Computed values

Calculations on Ga2AlAs2Sb (P3m1) with TPSS (remark: doubtful: it includes the strain energy of another functional's geometry) yield an E_form of -0.3 eV per atom.
With PBEsol, we obtain for CoFe (#221) (remark: doubtful) an E_form of 0.4 eV per atom.
With r2SCAN, we obtain for In2AlGaO6 (#8) (remark: doubtful: it includes the strain energy of another functional's geometry) an E_form of -2.2 eV per atom.
With LDA, we obtain for rhombohedral tungsten disulfide (remark: doubtful: it includes the strain energy of another functional's geometry) an E_form of -1.0 eV per atom. In experiments on WS2 (P63/mmc), the formation enthalpy is -259.41 kJ/mol (298 K).